When ordered Cd0.625Hg0.375S in P3m1 is calculated with r2SCAN meta-GGA, the calculated smallest valence-to-conduction band gap at the same k-point is 0.643 eV.
When CdRb4As2 in R-3m (same cell size and shape as K4CdAs2) is calculated with LAK, the calculated smallest valence-to-conduction band gap at the same k-point is 1.212 eV.
When MoLi4Cs2O6 in P-3m1 is calculated with HSE06 hybrid DFT, the calculated smallest valence-to-conduction band gap at the same k-point is 3.818 eV.
We ran RS-DDH on C51H33Cl3O4S4 in P1 (at a pressure of 2 GPa) and found that its calculated smallest valence-to-conduction band gap at the same k-point is 4.421 eV.
When C14H4Te12 in P-1 is calculated with HSE06+D3(BJ), the calculated smallest valence-to-conduction band gap at the same k-point is 1.104 eV.
When La2OSeF2 in R-3m is calculated with DFT (PBEsol), the calculated smallest valence-to-conduction band gap at the same k-point is 2.792 eV.
We ran B3LYP on stannite SnCu2BeS4 and found that its calculated smallest valence-to-conduction band gap at the same k-point is 1.469 eV.
We ran BEEF-vdW on Ni3Ba2O8 in C2/m and found that its calculated smallest valence-to-conduction band gap at the same k-point is 0.590 eV.
When ordered Au2Si0.25Ge0.75S3 in P1 (same cell size and shape as Ag8SiGe3S12) is calculated with r2SCAN meta-GGA, the calculated smallest valence-to-conduction band gap at the same k-point is 1.716 eV.
We ran HSE06 hybrid DFT on ordered CuAl0.5In0.5O2 in R-3m and found that its calculated smallest valence-to-conduction band gap at the same k-point is 3.058 eV, its G_H is 50.34 GPa, its Young's modulus E in the Hill approximation is 136.2 GPa, its C11 is 209.5 GPa, its C12 is 92.13 GPa and its C13 is 102.6 GPa.
When pyrite-type PtO2 (under biaxial strain of -2.4% in the (111) plane) is calculated with HSE06 hybrid DFT, the calculated smallest valence-to-conduction band gap at the same k-point is 1.544 eV.
When Rh3Li2NaS6 in R-3 (uniaxial strain ε = +1.6% along [0001]) is calculated with vdW-DF-cx, the calculated smallest valence-to-conduction band gap at the same k-point is 1.026 eV.